Computed values

According to DFT-r2SCAN, AlHfSc (space group P63/mmc) has an avg. Bader charge (Sc) of 1.29 e, an avg. Bader charge (Hf) of 0.33 e and an avg. Bader charge (Al) of -1.62 e.
According to DFT-r2SCAN, Sc4Ni2In5 (space group P2/m) has an avg. Bader charge (Sc) of 1.47 e, an avg. Bader charge (Ni) of -1.36 e and an avg. Bader charge (In) of -0.63 e.
At the r2SCAN+U level, FeCuF5 (space group P-1) shows an avg. Bader charge (Cu) of 1.45 e, an avg. Bader charge (Fe) of 2.18 e and an avg. Bader charge (F) of -0.73 e.
According to r2SCAN+rVV10, Y8Sb4AsSe3 (space group R-3m) has an avg. Bader charge (Y) of 1.74 e, an avg. Bader charge (Sb) of -1.81 e, an avg. Bader charge (As) of -1.96 e and an avg. Bader charge (Se) of -1.57 e.
At the DFT-r2SCAN level, TlCs2SbF6 (space group R3) shows an avg. Bader charge (Cs) of 0.91 e, an avg. Bader charge (Tl) of 0.84 e, an avg. Bader charge (Sb) of 2.21 e and an avg. Bader charge (F) of -0.81 e.
At the r2SCAN+rVV10 level, ReAg2Cl7 (space group C2/c) shows an avg. Bader charge (Ag) of 0.69 e, an avg. Bader charge (Re) of 1.88 e and an avg. Bader charge (Cl) of -0.47 e.
According to DFT-r2SCAN, Au2PdIrBa6 (space group R3) has an avg. Bader charge (Ba) of 1.06 e, an avg. Bader charge (Ir) of -1.99 e, an avg. Bader charge (Pd) of -1.55 e and an avg. Bader charge (Au) of -1.40 e.
According to r2SCAN+U+rVV10, CoRbCsI4 (space group P21/m) has an avg. Bader charge (Cs) of 0.84 e, an avg. Bader charge (Rb) of 0.84 e, an avg. Bader charge (Co) of 0.86 e and an avg. Bader charge (I) of -0.63 e.
According to DFT-r2SCAN, Sc4NiAu2Zn (space group R-3m) has an avg. Bader charge (Sc) of 1.57 e, an avg. Bader charge (Ni) of -1.42 e, an avg. Bader charge (Au) of -2.02 e and an avg. Bader charge (Zn) of -0.82 e.
According to DFT-r2SCAN, Al3Pt4La2Si (space group P-4m2) has an avg. Bader charge (La) of 1.63 e, an avg. Bader charge (Pt) of -2.32 e, an avg. Bader charge (Al) of 1.84 e and an avg. Bader charge (Si) of 0.48 e.
At the DFT-r2SCAN level, Ba3Ag4Ge2 (space group C2/m) shows an avg. Bader charge (Ba) of 1.29 e, an avg. Bader charge (Ag) of -0.54 e and an avg. Bader charge (Ge) of -0.87 e.
At the r2SCAN+rVV10 level, BiSnSb (space group P3m1) shows an avg. Bader charge (Sn) of 0.17 e, an avg. Bader charge (Bi) of 0.04 e and an avg. Bader charge (Sb) of -0.22 e.
According to r2SCAN+rVV10, HfTeSe (space group C2/m) has an avg. Bader charge (Hf) of 1.95 e, an avg. Bader charge (Te) of -0.90 e and an avg. Bader charge (Se) of -1.06 e.
According to DFT-r2SCAN, Rh3MnMg2 (space group Cmmm) has an avg. Bader charge (Mg) of 1.59 e, an avg. Bader charge (Mn) of 0.78 e and an avg. Bader charge (Rh) of -1.32 e.
At the DFT-r2SCAN level, SnLaCa2 (space group P4/mmm) shows an avg. Bader charge (Ca) of 1.11 e, an avg. Bader charge (La) of 0.47 e and an avg. Bader charge (Sn) of -2.40 e.
According to r2SCAN+rVV10, AgCuBa2 (space group R3m) has an avg. Bader charge (Ba) of 0.78 e, an avg. Bader charge (Cu) of -0.66 e and an avg. Bader charge (Ag) of -0.91 e.